When V solute atom at the [001] symmetric tilt Σ5 (210) grain boundary in face-centred cubic Cu (substituting for Cu 1.7 Å from the boundary plane, one solute atom per 0.86 nm²) is calculated with r2SCAN meta-GGA (remark: this method missed its lab check), the segregation energy ΔE_seg from a bulk Cu substitutional site (negative if bound) is -0.25 eV. When Ge at the Cu(111)/TiN(111) coincidence interface with Ti-terminated TiN (one solute atom per 0.66 nm², matched at 4:3 surface cells, rotated by 30°, TiN strained by -2.4% and -2.4%) is calculated with DFT (PBEsol) (remark: not checked against measurements; an idealized interface, with no sites tried inside the TiN), the solute segregation energy to the lowest-energy site from a substitutional site in bulk Cu (negative if bound) is -0.55 eV. When Se at the coincidence interface of Cu(111) with bcc Ta(110) (substituting on the most open Cu site, one solute atom per 0.78 nm², matched at 14:10 surface cells, rotated by 10.2°, Ta strained by 3.1% and -2.7%) is calculated with r2SCAN meta-GGA (remark: not checked against measurements; an idealized interface, with no sites tried inside the Ta), the segregation energy ΔE_seg from a bulk Cu substitutional site (negative if bound) is -0.86 eV.